Computed values

Q: What does transition-state theory on HSE06-D3(BJ)//r²SCAN+rVV10 give for the etch step (*O)3ZrF + HF(g) → (*O)2ZrF2···*OH (HF adding across the Zr-O back bond; Zr in place of the reacting Si atom) on SiO₂(101) surface in the α-cristobalite phase with a silanol number of 4.9 OH/nm² (single silanols) (1.63 nm² cell) (remark: r2SCAN+rVV10 missed its lab check on barriers; a lower path may exist)?
A: The log10 of the rate of crossing the barrier in s⁻¹ (from the gas at 1 Torr, per free site, 600 °C) is 4.6.

Q: What does LDA give for zinc- and zirconium-codoped wurtzite AlN, with 8.33% and 8.33% of cation sites occupied, respectively (stress-free, one quasi-random Al40Zn4Zr4N48 cell, lowest unconstrained path found for polarization reversal in 48 formula units) (remark: not checked against measurements)?
A: The switching barrier is 84.6 meV per formula unit.

Task: estimate the PBEsol on r²SCAN geometries result for shear displacement of 1/2[1-10] across the (110) slip plane in MgO [Fm-3m, no. 225] (under 3% tensile strain along the plane's normal, counting the work against that constant stress) (remark: not checked against measurements).
Answer: unstable stacking fault energy (relaxed only along the normal) 735 mJ/m²

Q: What does rev-vdW-DF2 give for the reaction CH2C(C)CH* + O* → CHC(C)CH* + OH* on Mo(111)?
A: The C-H distance in the transition state (breaking bond) is 1.41 Å, the H-O distance in the transition state (forming bond) is 1.29 Å, the magnitude of the transition state's imaginary frequency (rigid slab) is 1583 cm-1, the net Bader charge on the adsorbate in the transition state is -2.77 e and the zero-point correction to the forward barrier is -0.15 eV.

Task: estimate the r2SCAN result for the point defect Cu_Zr in HfZrO₄ [P2₁, no. 4] (an ordered alloy) (remark: the spin is unsure).
Answer: unpaired electrons (charge +3) 0.0, unpaired electrons (charge +2) 1, unpaired electrons (charge +1) 2, unpaired electrons (charge -1) 2, unpaired electrons (charge -2) 1 and unpaired electrons (charge -3) 0.0

Q: What does binary-encounter-Bethe (BEB) theory on Hartree-Fock orbitals with an ωB97M-V threshold give for gaseous ZnMe(OSiMe3) (name: methyl(trimethylsiloxo)zinc) (remark: not checked against measurements)?
A: The peak total electron-impact ionization cross section is 19.1 Å² and the electron energy at the peak of the ionization cross section is 76 eV.

Q: What does r2SCAN give for cleavage on the (211) plane of Si [Fd-3m] (a cut that shares one atomic plane's atoms between the two sides) (remark: this cut was chosen for its relaxed work, and a flat one may break fewer bonds)?
A: The largest atomic magnetic moment (at a rigid opening of 1.9 Å) is 0.21 μB, the largest atomic magnetic moment (at a rigid opening of 2.6 Å) is 0.24 μB, the largest atomic magnetic moment (at a rigid opening of 3.6 Å) is 0.25 μB and the largest atomic magnetic moment (rigidly separated, far apart) is 0.24 μB.

Q: What does PBE0-D3(BJ) give for the gas-phase reaction As(OSiMe3)3 → As(OSiMe3)2 + OSiMe3?
A: The As-O distance to the leaving ligand in the reactant is 1.775 Å, the total Wiberg-Mayer bond order to the leaving ligand is 0.78, the relaxed force constant of the bond that breaks is 323 N/m, the Bader charge on the leaving ligand in the reactant is -0.63 e and the electronic dissociation energy to unrelaxed fragments is 399 kJ/mol.